Computed values

* Ir2WO6 in P42/mnm: r2SCAN+U formation enthalpy -1.37 eV atom⁻¹
* Al3 Ge3 Li4 Nb5 O25 in P1, no. 1: r2SCAN formation enthalpy -2.56 eV atom⁻¹
* As1 La1 Mg1 O1 in P4/nmm, no. 129: r2SCAN formation enthalpy -2.26 eV atom⁻¹
* B2 Bi1 Hf4 S1 in P-6m2, no. 187: r2SCAN formation enthalpy -0.96 eV atom⁻¹
* As1 Cs1 Ga2 O9 Rb1 Ta1 in P2₁2₁2₁, no. 19: r2SCAN formation enthalpy -2.19 eV atom⁻¹
* Pb3Bi2Te6 in Fddd: r2SCAN+rVV10 formation enthalpy -0.33 eV atom⁻¹
* Si2As2O7 in Fdd2: r2SCAN formation enthalpy -2.18 eV atom⁻¹
* NaPd3Hg5 in P4/nmm: r2SCAN formation enthalpy -0.20 eV atom⁻¹